Simulation summary

DFT-r2SCAN predicts that Fe7Ni8Si8 in No. 216 has a density of 5.75 g/cm³, an energy above competing phases of 256 meV/atom, a cohesive energy of 4.80 eV/atom and a states at Fermi level of 0.19 per eV per atom.